Within PET-OMat-S (machine-learned potential), tetragonal Pt₄Co₃Fe₈Mn (P4mm) is found to have a lowest optical phonon frequency at Γ (imaginary shown as negative) of 34.08 1/cm.

orthorhombic CoRh₂Ta (Ama2) was studied in PBEsol, where its lowest optical phonon frequency at Γ (imaginary shown as negative) equals 96.95 1/cm.

C16H10CdN4O2 (P-1) was studied in rVV10, where its lowest optical phonon frequency at Γ (imaginary shown as negative) equals 20.72 1/cm.

Within PET-OMat-S (machine-learned potential), tetragonal PbBa₃S₄ (P4/mmm) is found to have a lowest optical phonon frequency at Γ (imaginary shown as negative) of -94.94 1/cm.

Within LDA, tetragonal Al₂AgS₄ (P4̄2m) is found to have a lowest optical phonon frequency at Γ (imaginary shown as negative) of 77.23 1/cm.

Within rVV10, AuSnBi (R-3m) is found to have a lowest optical phonon frequency at Γ (imaginary shown as negative) of 32.62 1/cm.

hexagonal Ag₂Si₃ (P6₃/mmc) was studied in PBEsol, where its lowest optical phonon frequency at Γ (imaginary shown as negative) equals 22.05 1/cm.

Within PBEsol, tetragonal AgPdK₅O₂ (P4/mmm) is found to have a lowest optical phonon frequency at Γ (imaginary shown as negative) of 43.99 1/cm.

monoclinic Y₂SrTe₄ (P2/m) was studied in PET-OMAD-S (machine-learned potential), where its lowest optical phonon frequency at Γ (imaginary shown as negative) equals 46.19 1/cm.

FeRh4AuGa2 (P4/mmm) was studied in LDA, where its lowest optical phonon frequency at Γ (imaginary shown as negative) equals 101.9 1/cm.

Mn2IrO4 (P2/m) was studied in SevenNet-0 (machine-learned potential), where its lowest optical phonon frequency at Γ (imaginary shown as negative) equals -69.76 1/cm.

tetragonal MgSnS₂ (I4̄2d) was studied in PET-MAD-S 1.6 (machine-learned potential), where its lowest optical phonon frequency at Γ (imaginary shown as negative) equals -69.51 1/cm.

Within PET-MAD-S 1.6 (machine-learned potential), KInS (Cmcm) is found to have a lowest optical phonon frequency at Γ (imaginary shown as negative) of 56.47 1/cm.

Within PET-OMAD-S (machine-learned potential), tetragonal Al₄Cu₃La₂Mg (P4̄m2) (remark: doubtful: it relaxed to a cell whose proportions differ from the given one's by over 8%) is found to have a lowest optical phonon frequency at Γ (imaginary shown as negative) of 67.21 1/cm.

Within MACE-MPA-0 (machine-learned potential), La2TbAg (P4/mmm) is found to have a lowest optical phonon frequency at Γ (imaginary shown as negative) of 56.62 1/cm.

Within MACE-MPA-0 (machine-learned potential), orthorhombic CoFe₅Mn₂ (Imm2) is found to have a lowest optical phonon frequency at Γ (imaginary shown as negative) of 77.09 1/cm.

rhombohedral Be₃Cd₅Se₆Te₂ (R3m) was studied in PET-MAD-S 1.6 (machine-learned potential), where its lowest optical phonon frequency at Γ (imaginary shown as negative) equals 16.97 1/cm.

Within PET-OMat-S (machine-learned potential), orthorhombic Al₈RhTa₂Ti (Pmm2) is found to have a lowest optical phonon frequency at Γ (imaginary shown as negative) of 67.57 1/cm.

Within PBEsol, cubic CsH (cesium hydride) (Pm3̄m) (+3% biaxial strain in the (111) plane, other dimensions held) is found to have a lowest optical phonon frequency at Γ (imaginary shown as negative) of 282.3 1/cm, a mean electronic dielectric constant ε_∞ of 3.800, a polarization-averaged long-wavelength refractive index of 1.950 and a birefringence (n_e − n_o) of -0.003. When unstrained CsH (Fm-3m) is measured, the refractive index is 1.28 (at 589 nm).

V2Fe2PtNi3 (I4mm) was studied in PBEsol, where its lowest optical phonon frequency at Γ (imaginary shown as negative) equals 121.6 1/cm.

tetragonal AlFe₂Ti (P4/mmm) was studied in PBEsol, where its lowest optical phonon frequency at Γ (imaginary shown as negative) equals 199.4 1/cm.

Within MACE-MPA-0 (machine-learned potential), hexagonal GaInSe₃ (P6₃/mmc) is found to have a lowest optical phonon frequency at Γ (imaginary shown as negative) of -90.33 1/cm.

rhombohedral CS₁₄ (R3̄m) was studied in PBEsol+D3(BJ), where its lowest optical phonon frequency at Γ (imaginary shown as negative) equals 43.26 1/cm.

α-Ta2C (P-3m1) was studied in AM05, where its lowest optical phonon frequency at Γ (imaginary shown as negative) equals 131.8 1/cm.

rhombohedral MnGa₄CuSe₈ (R3m) was studied in PET-OMat-S (machine-learned potential), where its lowest optical phonon frequency at Γ (imaginary shown as negative) equals 39.41 1/cm.

Within SevenNet-l3i5 (machine-learned potential), orthorhombic Y₆AsS₄ (Cmcm) is found to have a lowest optical phonon frequency at Γ (imaginary shown as negative) of -28.47 1/cm.

hexagonal Ru₂Ge (P6̄2m) was studied in MACE-MPA-0 (machine-learned potential), where its lowest optical phonon frequency at Γ (imaginary shown as negative) equals 44.07 1/cm.

ReCo3 (P63/mmc) was studied in r2SCAN (remark: doubtful), where its lowest optical phonon frequency at Γ (imaginary shown as negative) equals 109.4 1/cm.

Within r2SCAN+D3(BJ), triclinic C₁₈H₁₄O₂S₂ (P1̄) (at 2 GPa) is found to have a lowest optical phonon frequency at Γ (imaginary shown as negative) of 65.45 1/cm.

tetragonal CS₂ (carbon disulfide) (P4₂/mnm) (at 4 GPa) was studied in HSE06+D3, where its lowest optical phonon frequency at Γ (imaginary shown as negative) equals 79.89 1/cm.

orthorhombic PdPt₄Fe₅ (Pmmm) was studied in MACE-MPA-0 (machine-learned potential), where its lowest optical phonon frequency at Γ (imaginary shown as negative) equals 45.68 1/cm.

rhombohedral Co₃Al₃Ti₂ (R3̄m) was studied in PBEsol, where its lowest optical phonon frequency at Γ (imaginary shown as negative) equals 123.8 1/cm.